Computed values

[optB86b-vdW] InSbSe (space group Pm): net magnetization = 0.0 μ_B/atom
[an optimally tuned hybrid with spin-orbit coupling] chalcopyrite InGaP2 (space group I-42d): calculated band gap = 1.9 eV; vs measured: InGaP2 (phase not stated): band gap = 1.8 eV
[LDA against the same mixture relaxed again] Mg13Pt2 (space group P-1), compare: mixture: energy above the competing phase assemblage in the local-density approximation = 39 meV per atom
[r2SCAN+rVV10] TlAs (space group P4/nmm), (112) surface (remark: perhaps lowered by a distortion): surface energy σ = 0.3 J m⁻²